SevenNet-0+D3(BJ) (machine-learned potential) gives Zr3Br2Cl4 [P3m1] a ΔHf of -1.72 eV/atom.